DFT results

According to LAK, tetragonal SrZrO3 (I4/mcm) (remark: doubtful: it includes the strain energy of another functional's geometry) has an energy relative to the Cmcm structure of 3.31 meV/atom.
According to DFT (r2SCAN), rock-salt SnTe (Fm-3m) (remark: doubtful: it includes the strain energy of another functional's geometry) has an energy relative to the Cmcm structure of -31.46 meV/atom.
At the DFT-PBEsol level, AgNbO3 (Pm-3m) shows an energy relative to the Cmcm structure of 31.07 meV/atom.
According to rigid-ion Morse (force field), Mg1 O5 Ti2 (Cmc2<sub>1</sub>, No. 36) (remark: doubtful: it relaxed to a cell whose proportions differ from the given one's by over 8%) has an energy relative to the Cmcm structure of 1.65 meV/atom.
At the PET-OMAD-S (machine-learned potential) level, Ba1 Ge1 (P6<sub>3</sub>/mmc, No. 194) (B4-type starting model) shows an energy relative to the Cmcm structure of 819.7 meV/atom.
According to SevenNet-l3i5 (machine-learned potential), cubic CaTiO3 (Pm-3m) (started as Pm-3m) has an energy relative to the Cmcm structure of 51.94 meV/atom.
At the DFT-PBE level, SrPbO3 (I4/mcm) shows an energy relative to the Cmcm structure of 21.80 meV/atom.
At the rVV10 level, rock-salt SnSe (Fm-3m) shows an energy relative to the Cmcm structure of -16.85 meV/atom.
At the DFT-PBEsol level, Ag2 S1 (Cmcm, No. 63) (relaxed from Cmc2_1) shows an energy relative to the Cmcm structure of 0.58 meV/atom.
According to DFT-PBEsol, Si1 Y1 (Fm-3m, No. 225) (remark: doubtful: it includes the strain energy of another functional's geometry) has an energy relative to the Cmcm structure of 427.4 meV/atom.
At the DFT-PBE level, orthorhombic perovskite SrHfO<sub>3</sub> (Pnma, No. 62) (remark: doubtful: it includes the strain energy of another functional's geometry) shows an energy relative to the Cmcm structure of -4.07 meV/atom.
According to SCAN, Hf1 Si2 (P6/mmm, No. 191) (remark: doubtful: it includes the strain energy of another functional's geometry) has an energy relative to the Cmcm structure of 455.2 meV/atom.
At the SevenNet-0 (machine-learned potential) level, tetragonal perovskite SrRuO<sub>3</sub> (I4/mcm, No. 140) shows an energy relative to the Cmcm structure of -28.60 meV/atom.
According to DFT-PBEsol, alpha-MoO3 (Pnma) (remark: doubtful: it includes the strain energy of another functional's geometry) has an energy relative to the Cmcm structure of -21.87 meV/atom.
According to GFN1-xTB (tight binding), CsCl-type PbSe has an energy relative to the Cmcm structure of 238.2 meV/atom.